Q: What does revPBE give for HfTiO4 (I41/a) (remark: doubtful: it includes the strain energy of another functional's geometry)?
A: The energy relative to the composition-weighted average of HfO<sub>2</sub> and TiO<sub>2</sub> in their P42/nmc forms is -56.40 meV/atom.

Q: What does PBEsol give for TiHf<sub>3</sub>O<sub>8</sub> (#121)?
A: The energy relative to the composition-weighted average of HfO<sub>2</sub> and TiO<sub>2</sub> in their P42/nmc forms is -24.68 meV/atom.